Simulation summary

According to DFT-PBEsol, NbNi4Rh2W (Cmmm) has a theoretical energy band gap of 0.0 eV.

At the hybrid DFT (HSE06) level, a (001) slab of CoPt (~7 Å thick, outermost Pt replaced by Ni) (remark: doubtful) shows a workfunction of 3.7 eV.

According to MACE-MPA-0 (machine-learned potential), ClF7Ge2Sn (Cm) (remark: doubtful: it includes the strain energy of another functional's geometry) has a ΔH_mix relative to Ge2SnF8 (C2/m) and Ge2SnCl8 (C2/m) of -9.785 meV/atom.

According to hybrid DFT (HSE06), Se replacing Te in CuSbTe (P2_13) (sublattice concentration 1/8) has a mean density of states in a window of roughly ±0.4 eV centred on EF of 0.438 states/eV per atom.

At the MVS level, Ni replacing Cu in AlCuPt2 (P4/mmm) (sublattice concentration 1/8) shows a mean density of states in a window of roughly ±0.4 eV centred on EF of 0.279 states/eV per atom.

According to PET-OMAD-S (machine-learned potential), Ge2PdTi2(100) (P4/mbm) (9.6 Å slab) has a surface energy γ of 1.8 J/m2.

According to DFT (r2SCAN), Al replacing Cu (4-fold site) in α-Cu3O8V2 (P-1) (sublattice concentration 1/6) has a ΔE_sub of -5.0 eV.

According to N12, Ba2SrB2O6 (C2/m) has a ΔHf of -2.8 eV/atom.

According to DFT (r2SCAN), As4SiSnZn2(100) (I-42m) (8.5 Å slab) has an E_vac − E_CBM of 4.8 eV.

According to EV93, a neutral Sn vacancy (site 3 of 3) in Ge7Si6Sn3 (Cm) (cell size N_atoms = 32) has a mean density of states in a window of roughly ±0.4 eV centred on EF of 0.131 states/eV per atom.

At the DFT (r2SCAN) level, PtRh2 (Pnma) shows a ΔHf of 0.0 eV/atom.

According to DFT-PBEsol, HgSSe2Zn2 (Imm2) has a theoretical energy band gap of 0.4 eV.